DFT results

- bilayer of WSSe (S-W-Se from the bottom) on MoSSe (S-Mo-Se from the bottom) in AbA BaB stacking, sites labeled bottom to top, uppercase for anions and lowercase for cations, strained to the same lattice parameter: optB86b-vdW (remark: not checked against measurements) computed band gap 1.12 eV
- hydroxylated monoclinic ZrO$_2$ ($\bar{1}$11) facet with 4.5 μ-OH groups per nm², O atom (in C5H6OZr; bonded to H and Zr, and to Zr of the surface) of the adsorbed product of the step (O)2Zr(C5H5)(NMe2)* + H2O → (O)2Zr(C5H5)(OH)* + HNMe2 (earlier: ZrCp(NMe2)3 binds at O-H and loses NMe2 as HNMe2, then the grafted group loses NMe2 as HNMe2 to another O-H), coverage = 0.75/nm2: r²SCAN ΔSCF on r²SCAN+rVV10 geometries (remark: its lab check passed, but had no case like this; the product may have lower forms) core-level O 1s binding energy (from the vacuum level of the adsorbate-free surface, calibrated to one measured line) 535.82 eV, core-level O 1s binding-energy shift (relative to the substrate's own line) 1.16 eV, initial-state part of the O 1s shift (relative to the substrate's own line) 0.16 eV, final-state (screening) part of the O 1s shift (relative to the substrate's own line) 1.00 eV
- NiSi (space group Pnma), free-standing 0.17 nm thick (010) film, 1 atomic layer, 300 K, current along [100]: r2SCAN (remark: not checked against measurements; as cut, the layer is separate chains rather than a bonded sheet; partly reconstructed from the ideal cut) ballistic conductance per width 1.90 G₀/nm, ballistic conductance per cross-sectional area 0.884 ×10¹⁵ S/m², ratio to the bulk's ballistic conductance per area 1.36, ratio to the bulk's conductivity (at the same constant relaxation time) 0.741
- ordered Ge$_{0.25}$Si$_{0.75}$ (space group P$\bar{4}$m2), point defect Ca$_\text{Si}$, ordered alloy, Wyckoff 2g, site coordination 2 Si + 2 Ge, d$_{avg}$ = 2.38 Å: HSE06 (remark: this charge state isn't settled) distance from the Ca atom to its nearest neighbour, Si (charge +1) 2.79 Å, displacement of the Ca atom from the lattice site (charge +1) 0.97 Å, distance from the Ca atom to its nearest neighbour, Si (charge 0) 2.83 Å, displacement of the Ca atom from the lattice site (charge 0) 0.98 Å, distance from the Ca atom to its nearest neighbour, Si (charge -1) 2.84 Å, displacement of the Ca atom from the lattice site (charge -1) 0.92 Å